Calculations on a Zn atom (bonded to 4 O; 3.63 Å from the defect) at interstitial H (charge -1; as a hydroxyl; nearest metals Zn at 2.5 Å, Zn at 2.5 Å, Zn at 3.2 Å, Ga at 3.6 Å and In at 3.6 Å) in low-density amorphous InGaZnO4 (4.75 g/cm³) with LAK on r2SCAN geometries (remark: such values missed their lab check; a learned potential made the glass; metals trap two of the electrons, and in HSE06 such forms are almost never as stable as charge +1) yield a ⁶⁷Zn quadrupole coupling C_Q (eQV_zz/h) of -15.5 MHz. With HSE, we obtain for a complex of the F interstitial and Mg incorporated on the Si sublattice in alpha-quartz SiO2 (charge -2, spin 1/2, about C1 symmetry, nucleus: Si with 4 O at 1.59 to 1.62 Å, 3.25 Å from the atom with the most spin) (remark: the isotropic part lacks core polarization) a ²⁹Si principal hyperfine coupling constant (smallest in magnitude) of 2.22 MHz, a ²⁹Si A-tensor principal component of second-largest magnitude of 3.20 MHz and a ²⁹Si HF tensor principal value A_ii (largest in magnitude) of 3.52 MHz.